Computed values

Compound; Symmetry; Theory; Atomic volume [Å^3/atom]
Sr2CaSbBrCl2; P4/mmm; PBEsol+D3; 32.9